- PbCdSeTe (R3m, No. 160), at 6 GPa: r2SCAN a-axis lattice constant 4.206 Å, unit-cell edge length c 20.51 Å, crystal density 8.343 g cm⁻³, mean nearest-neighbour distance 2.897 Å, min. Se–1NN distance 2.812 Å, longest Se–X distance (X = first-shell neighbor) 3.004 Å
- Ba₃AsPO₈ (R3m, No. 160): PBEsol+D3 calculated lowest direct band-gap energy E_dir 4.528 eV
- Y₃Sc₃GaN₇ (R3m, No. 160): LDA ΔH_f -2.12 eV per atom
- Ga₅SbSe₄Te₅ (Cm, No. 8): LDA crystal density 6.049 g cm⁻³, mean nearest-neighbour distance 2.557 Å, a-axis lattice constant 19.96 Å, b lattice parameter 3.821 Å, unit-cell edge length c 10.94 Å, β (conventional cell) 110.4 degrees
- GeSSe (P3m1, No. 156): PBE+D3(BJ) bulk modulus K 40 GPa
- ScGe2SbTe5 (P3m1): rVV10 Hill shear modulus 21.69 GPa, polycrystalline Young's modulus (Hill) 55.41 GPa, c11 77.30 GPa, c12 22.44 GPa, c13 27.13 GPa
- CuAu-type NaBi: PBEsol a-axis lattice constant 3.399 Å, unit-cell edge length c 4.812 Å, crystal density 6.928 g cm⁻³, mean nearest-neighbour distance 3.399 Å; vs experiment: a = 3.46 Å (tetragonally distorted CsCl (AuCu type), CsCl-like cell, one formula unit), density 6.65 g/cm³ (X-ray)
- Bi₂RuFeO₆ (R3, No. 146), +1.6% uniaxial strain along [0001]: PBEsol (remark: doubtful) cell volume per atom 12.2 A^3/atom
- Al3V2As3 (R32), on the lattice of In3V2As3: LDA net magnetic moment μ 0.54 μB/atom
- MgHgZnS₃ (P3m1, No. 156), -1.6% biaxial strain in the (0001) plane: HSE06 calculated lowest direct band-gap energy E_dir 1.974 eV
- GeS₂, two-dimensional (2D) nanosheet, +3% uniaxial strain in its plane, at right angles to a shortest lattice vector, other dimensions held: r2SCAN strain energy 9.300 meV/atom, in-plane uniaxial stress (+ tensile, − compressive) 2.398 N/m
- TiSnSi2O8 (Pm): PBEsol hole effective mass (harmonic mean over directions) 1.536 m_e
- WMo2VSe8 (P-6m2), +1.5% biaxial strain in the (0001) plane: PBE+D3(BJ) electronic DOS in a window of about ±0.4 eV centered on the Fermi energy 0.164 states/eV per atom, spin polarization around the Fermi energy -25.74 %, maximum spin magnetic moment on a single atom 0.820 μ_B
- Ag₃P (Pmm2, No. 25): rSCAN electronic DOS in a window of about ±0.2 eV centered on the Fermi energy 0.268 states/eV per atom
- HfZrSi₂O₈ (I4̄m2, No. 119), +2.4% uniaxial strain along [100], other dimensions held: PBE (remark: doubtful) electron effective mass m* 2.29 m_e
- SnO, two-dimensional (2D) nanosheet, +4% uniaxial strain along a shortest lattice vector: rSCAN electron affinity χ 2.52 eV